Simulation summary

| Crystal | Case | Theory | Remark | Result |
|---|---|---|---|---|
| Si(111)–SiO₂ interface model 2 | Si atom (bonded to 1 H at 1.49 Å and 3 Si at 2.35 to 2.36 Å; 1.6 Å into the Si from the interface) in a stack | PBEsol ΔSCF on HSE06 geometries | atoms' shifts narrowly missed their lab check; one small model of the interface; the frozen core made Si's shifts 12% too large in test molecules | core-level Si 2p binding-energy shift (relative to the mean line inside the Si) 0.07 eV; initial-state part of the Si 2p shift (relative to the mean line inside the Si) -0.18 eV; final-state (screening) part of the Si 2p shift (relative to the mean line inside the Si) 0.25 eV |
| c-silicon | Pd in an interstitial position, charge 0, atom: Si with 4 Si at 2.33 to 2.41 Å and 1 Pd at 2.48 Å, 2.5 Å from the defect | PBEsol ΔSCF on r²SCAN geometries | such values missed their lab check; one k-point can split like atoms by about 0.3 eV; the frozen core may make Si's shifts 10 to 20% too large | core-level Si 2p binding-energy shift (relative to the perfect crystal) 0.06 eV |
| 4H-SiC substrate with its polar faces covered by nitrided SiO₂ | Si atom (bonded to 3 O at 1.61 to 1.65 Å and 1 Si at 2.53 Å; 1.4 Å from the defect's centre; 4.7 Å into the amorphous SiO2 from the interface at the Si face (0001) of 4H-SiC) at an O vacancy (charge 0; 5.4 Å into the amorphous SiO2 from the interface at the Si face (0001) of 4H-SiC) in a stack | HSE06 ΔSCF | atoms' shifts narrowly missed their lab check; one small model of the interface; the frozen core made Si's shifts 12% too large in test molecules | core-level Si 2p binding-energy shift (relative to the same atom without the defect) -0.62 eV |